Within r²SCAN+rVV10 on rev-vdW-DF2 geometries, an ordered monolayer of the phosphonic acid C12H24F3O3P (R-PO(OH)2 → RPO3H* + ½ H2, R = 12,12,12-trifluorododecyl) on clean (110) facet of RuAl (molecules packed at 3.19 per nm², 2 to a cell) (remark: not checked against measurements; r2SCAN+rVV10's magnetism here may be an artefact) is found to have a reaction energy per molecule relative to the uncoated surface and gas-phase molecules (negative = favorable) of -3.05 eV and a work function of the surface without the monolayer of 4.82 eV.
The reaction Hf-O + H2 → Hf-H + H-O of one molecule with one Hf-O bond in Hf2Si2O5N2 glass (at one 2.11 Å bond picked for a low product, with the attacked Hf bonded to 4 O and 2 N, and the leaving O to 3 Hf at angles of 91° and 122° to the bond) was studied in PBE0-D3(BJ) on r²SCAN+rVV10 geometries (remark: the same calculation in r2SCAN+rVV10 missed its lab check on reaction energies; a learned potential made the glass; other bonds change too; the search is unsure in glasses with a metal), where its energy change on reaction, starting from the free gas and the gas-free glass (negative when favoured) equals -0.37 eV.
Within PBEsol on rescaled r²SCAN geometries, the Si-C pair (Si on Ru's site and interstitial C) in Ru [P63/mmc] (96-site supercell) (remark: not checked against measurements; the interaction reaches far, so further shells and periodic images may matter; only an order of magnitude, with no vibrational entropy) is found to have a log10 of the equilibrium association constant K = [XY]/([X][Y]) in dilute solution at 100 °C (pair and free-solute concentrations per host atom) of 2.6 and a log10 of the equilibrium association constant K = [XY]/([X][Y]) in dilute solution at 400 °C (pair and free-solute concentrations per host atom) of 1.9.
An O atom (bonded to 3 Ga; 2.88 Å from the defect) at interstitial H (charge +1; as a hydroxyl; nearest metals Ga at 2.4 Å, Ga at 2.4 Å, Ga at 2.8 Å, Zn at 2.9 Å and Ga at 3.0 Å) in amorphous InGaZnO_x (In/Ga/Zn molar ratio 1/4/1) was studied in HSE06 on r²SCAN geometries (remark: such values missed their lab check; a learned potential made the glass), where its ¹⁷O quadrupolar coupling constant C_Q equals 5.97 MHz.
Within r²SCAN on HSE06 geometries, a complex of a Ti dopant on a Mg site and an O-site vacancy in periclase (magnesium oxide) (charge 0, spin 1, about C4v symmetry, nucleus: Mg with 5 O at 2.09 to 2.12 Å, 2.9 Å from the atom with the most spin, mean of 4 alike) is found to have a magnesium-25 quadrupole coupling constant eQV_zz/h of -1.46 MHz and a Voronoi spin population of the atom of 0.044 electrons.
Ti-doped monoclinic Hf0.25Zr0.75O2 (P21/c) with 3.12% of cation sites substituted (0 GPa, Zr24Hf7TiO64 quasirandom supercell, single configuration) was studied in r²SCAN+rVV10, where its density ρ equals 6.748 g/cm³ and its effective polar phonon frequency ω_eff equals 345 1/cm.
Within r²SCAN on r²SCAN+rVV10 geometries, the reaction Te-O + NH3 → Te-NH2 + H-O of one molecule with one Te-O bond in TeO2 glass (site selected for a low-lying product state, Te–O distance 2.12 Å, first shell of 4 O for the attacked Te and 2 Te for the leaving O, Te–O–Te = 141°) (remark: barely checked against measurements; a learned potential made the glass; probably about 0.2 eV too low, to judge by coupled cluster on molecules; the highest of 2 saddles) is found to have a relative TS energy ΔE_TS (w.r.t. the gas-phase reactant and guest-free glass) of 1.52 eV.
The reaction O-SiMe3* + Zr(NMe2)4 → O-Zr(NMe2)3* + SiMe3(NMe2) (inhibitor's displacement; following O-H* + SiMe3(NMe2) → O-SiMe3* + HNMe2; the grafted Si is bonded to one O of the surface) on α-cristobalite SiO2(101) with 4.9 single silanols per nm² (1.63 nm² cell) was studied in rev-vdW-DF2//r²SCAN+rVV10 (remark: not checked against measurements; a barrierless path may exist; the saddle may be that of another motion), where its activation energy with respect to the adsorbed reactant equals 1.95 eV and its E_TS − E(separated reactants) equals 1.06 eV.
Within HSE06 + transition-state theory with a kT/h prefactor, a Si dangling bond (backed by two Si and one O) near the interface of HfO2 on Si(001) (0.4 Å into the Si from interface 1, the upper (001) face of Si against HfO2, total charge 0, reaction: Si• + H2S → Si-SH + H) (remark: one path at one site in one model; the bonds that change differ from those named; the released atom ends up bonded, not free; not checked against measurements) is found to have a base-10 logarithm of the reverse rate constant (s⁻¹) including zero-point energy at 125 °C of 9.2 and a base-10 logarithm of the reverse rate constant (s⁻¹) including zero-point energy at 400 °C of 10.9.
The band of the bend of CH bonded to two C and O (mixed with the umbrella of CH3 bonded to C; 2 modes per cell) at the reacting site before the step O-AlMe(OiPr)* + H2O → O-Al(OH)(OiPr)* + CH4 (earlier: AlMe2(OiPr) monomer binds at O-H and loses Me as CH4) on amorphous InGaZnO4 with 6.9 OH per nm² (1.2 nm² cell) was studied in rev-vdW-DF2 (remark: such values missed their lab check in r2SCAN+rVV10; one small patch, and a learned potential made the glass), where its ω_harm (intensity-weighted mean) equals 1331 1/cm.
A Ga atom (bonded to 4 O; 3.97 Å from the defect) (the lower in shift of 2 such) at an O vacancy (charge 0; the missing O was bonded to 3 Ga and 1 Zn; nearest metals Ga at 1.6 Å, Ga at 1.8 Å, Ga at 2.1 Å, Zn at 2.7 Å and Ga at 3.5 Å) in a-GaZnO (Ga:Zn = 5:1) was studied in r²SCAN (remark: not checked against measurements; a learned potential made the glass; with the core hole its sign may differ), where its Ga 1s BE shift (initial state only) vs. mean Ga BE of the defect-free film equals -0.30 eV and its initial-state Ga 1s core-level shift (CLS) from the same atom's binding energy in the pristine structure equals 0.05 eV.
A Hf atom (in C7H12HfNO; bonded to O, N and 5 C, and to 3 O of the surface) of the adsorbed product of the step O-Hf(C5H5)(NMe2)2* + H2O → O-Hf(C5H5)(NMe2)(OH)* + HNMe2 (earlier: HfCp(NMe2)3 binds at O-H and loses NMe2 as HNMe2) on hydroxylated monoclinic HfO2(001), with 7.6 bridging OH per nm² (coverage 0.95 per nm²) was studied in PBEsol ΔSCF on r²SCAN+rVV10 geometries (remark: its lab check passed, but had no case like this; its calibration, in a metal, may not carry over; the product may have lower forms; less sure for a transition metal in a compound), where its Hf 4f7/2 core-level binding energy (CLBE, from the surface's pre-adsorption vacuum level, aligned to one measured peak) equals 21.19 eV.
A C atom (bonded to O and Ru, and to 3 Mo of the surface; one of 2 alike) of intact adsorbed tricarbonyl(1,3-cyclohexadiene)ruthenium on Mo(110) surface with a 1/2 ML (2×1) oxygen overlayer in threefold sites (adsorbed at an areal density of 0.89/nm²) was studied in RPBE ΔSCF on r²SCAN+rVV10 geometries (remark: not checked against measurements; a bond of the surface opens), where its core-level C 1s binding-energy shift (relative to C bonded to O and Ru in gaseous Ru(chd)(CO)3, after adding the adsorbate-free surface's work function) equals -3.11 eV.
P trapped at a vacancy of Ti in TiAl3 [I4/mmm] (P next to 3 Ti and 9 Al, one Al atom moved from its own site to a site of Ti, including the vacancy's formation, P taken from P2 gas, removed Ti referred to the pure element) was studied in r²SCAN (remark: not checked against measurements), where its heat of solution without zero-point correction equals 0.99 eV and its solution energy E_sol including zero-point energy equals 1.01 eV.
An O atom (in HO2; bonded to H and O, and to La of the surface; donating an H bond to O) of the adsorbed product of the step OH* + H2O2 → OOH* + H2O on hydroxylated h-La2O3(0001) with 10.0 OH nm⁻² (adsorbed at an areal density of 0.83/nm²) was studied in PBEsol ΔSCF on r²SCAN+rVV10 geometries (remark: its lab check passed, but had no case like this; one of several forms of this termination; the surface is metastable, as it has a lower form; the product may have lower forms; a little less sure, as it converged slowly), where its O 1s core-level binding energy (CLBE, from the surface's pre-adsorption vacuum level, aligned to one measured peak) equals 536.52 eV.
An Au dopant on an Al site in ordered In0.75Al0.25As [P-43m] (ordered phase of the alloy) was studied in HSE (remark: a lower state may be missing; unreliable, as a larger cell changes the relaxation energy greatly), where its reorganisation energy λ for electron capture by a centre of charge 0 equals 0.15 eV and its mean phonon energy ħω for electron capture at q = 0 equals 18 meV.
An O atom (bonded to 1 H at 0.96 Å and 2 Hf at 2.13 to 2.14 Å; 3.3 Å from the defect's centre; 1.5 Å into the amorphous HfO2 from the interface) at interstitial H (charge +1; 1.7 Å into the amorphous HfO2 from the interface) in a stack of a-HfO2-coated WSe2 monolayer was studied in HSE06 on HSE06+D3(BJ) geometries (remark: one small model of the interface; includes a wider rearrangement of the stack), where its IAO-derived net atomic charge q(O) in the ground state equals -0.76 e.
A C atom (bonded to H and 2 C) of intact adsorbed 2,2,6,6-tetramethyl-3,5-heptanedione (enol) on clean Cu(111) (adsorbed at an areal density of 0.67/nm²) was studied in RPBE ΔSCF on r²SCAN+rVV10 geometries (remark: its lab check passed, but had no case like this), where its C 1s BE (vs. E_F, one-point calibration to experiment) equals 284.24 eV.
the reactant adduct in the vapor-phase ligand-exchange step RhCl(CO)2 + Ga(CH3)3 → Rh(CH3)(CO)2 + Ga(CH3)2Cl (singlet spin state) was studied in ωB97X-D3(BJ), where its relative entropy at 298 K and 1 bar (vs. separated reactants) equals -183.9 J/(mol K), its rhodium–gallium interatomic distance for the additional bond joining the reactants equals 2.44 Å, its bond order (Mayer) of the additional Rh···Ga bonding interaction between the reactants equals 0.51 and its net charge of the first reactant fragment from Hirshfeld population analysis equals -0.05 e.
P hopping between interstitial positions in MoN (molybdenum mononitride) [Pnma] (host N pushed off its site and replaced by P in the relaxed initial state) was studied in PBEsol on rescaled r²SCAN geometries (remark: not checked against measurements; the small cell strains the interstitial, raising its energy; the small cell strains the saddle, raising its energy; a lower path may have been missed; reaching this path from the most stable site may cost more), where its activation energy for migration in the (100) plane neglecting zero-point energy equals 3.38 eV and its diffusion barrier in the (100) plane with r2SCAN zero-point correction equals 3.37 eV.
Within DD-PBE0 on HSE06 geometries, a complex of a Ge dopant on an Al site and a Mg dopant on an Al site in α-alumina [R-3c] (q = -1, S = 1/2, approximately C3 symmetry) (remark: this charge is never the stable one) is found to have a total net spin on aluminum atoms of 0.02 electrons, a total net spin on germanium atoms of 0.41 electrons, a total net spin on magnesium atoms of 0.00 electrons and a total net spin on oxygen atoms of 0.58 electrons.
the metathesis reaction NbCl5 + GeH4 → NbHCl4 + GeH3Cl in the gas phase was studied in transition-state theory with Eckart tunneling on r²SCAN-D4//ωB97X-D3(BJ) (remark: not checked against measurements), where its log10 k at 100 °C (high-pressure limit, k in cm³ molecule⁻¹ s⁻¹) equals -26.1, its log10 k at 200 °C (high-pressure limit, k in cm³ molecule⁻¹ s⁻¹) equals -23.3, its log10 k at 300 °C (high-pressure limit, k in cm³ molecule⁻¹ s⁻¹) equals -21.5 and its log10 k at 400 °C (high-pressure limit, k in cm³ molecule⁻¹ s⁻¹) equals -20.1.
Within RPBE-D3//r²SCAN+rVV10, B2H6 adsorbed at the bare (0001) face of β-Si3N4 (coverage 0.67 per nm², reacted: split into B2H5 (on N and Si) and H (on Si), 2 B-H bonds opened) (remark: not checked against measurements; the surface is metastable, as it has a lower form; other products may be lower) is found to have a reactive chemisorption energy, gas-phase reference (negative = exothermic) of -3.69 eV.
Within LAK on r²SCAN geometries, an In atom (neighbours O at 2.15, 2.24, 2.25, 2.26 and 2.33 Å; H at 1.77 Å; nearest metal Ga at 3.29 Å; 1.77 Å from the defect) at interstitial H (charge -1; as H on metal; nearest metals In at 1.8 Å, Ga at 2.3 Å, Ga at 2.5 Å, In at 3.0 Å and In at 3.1 Å) in a-InGaO (In:Ga = 1:2) (remark: such values missed their lab check, which had only other elements; a learned potential made the glass; usually not the lowest form at this charge; the sign means little, as η is near 1) is found to have a ¹¹⁵In quadrupolar coupling constant C_Q of 262 MHz and an electric-field-gradient (EFG) asymmetry η of 0.96.